Calculated properties

SiO₂/Si(001), Si atom (bonded to 1 N at 1.82 Å and 3 Si at 2.35 to 2.43 Å; bonded to the added N; 5.0 Å into the Si from the interface) at N on Si's site with added H (charge 0; 3.5 Å into the Si from the interface) in a stack / PBEsol ΔSCF on HSE06 geometries (remark: atoms' shifts narrowly missed their lab check; one small model of the interface; the frozen core made Si's shifts 12% too large in test molecules) / Si 2p core-level shift relative to the same atom in the defect-free structure: 0.83 eV / initial-state contribution to the Si 2p core-level shift relative to the same atom without the defect: 0.75 eV / core-hole screening contribution to the Si 2p shift with respect to the same atom in the absence of the defect: 0.08 eV
nitrided SiO₂ film on the polar 4H-SiC surfaces, Si atom (bonded to 2 O at 1.65 to 1.67 Å, 1 N at 1.77 Å and 1 Si at 2.32 Å; 1.5 Å from the defect's centre; 2.4 Å into the amorphous SiO2 from the interface at the Si face (0001) of 4H-SiC) at an O vacancy (charge 0; 3.0 Å into the amorphous SiO2 from the interface at the Si face (0001) of 4H-SiC) in a stack / PBEsol ΔSCF on HSE06 geometries (remark: atoms' shifts narrowly missed their lab check; one small model of the interface; the frozen core made Si's shifts 12% too large in test molecules) / Si 2p core-level shift relative to the same atom in the defect-free structure: -0.89 eV / initial-state contribution to the Si 2p core-level shift relative to the same atom without the defect: -0.53 eV / core-hole screening contribution to the Si 2p shift with respect to the same atom in the absence of the defect: -0.36 eV
c-silicon, Nᵢ-S_Si, charge +1, atom: Si with 1 S at 2.33 Å and 3 Si at 2.34 to 2.38 Å, 2.3 Å from the defect / HSE06 ΔSCF on r2SCAN geometries (remark: such values missed their lab check; one k-point can split like atoms by about 0.3 eV; the frozen core may make Si's shifts 10 to 20% too large) / ΔEB(Si 2p) relative to the perfect crystal: 1.30 eV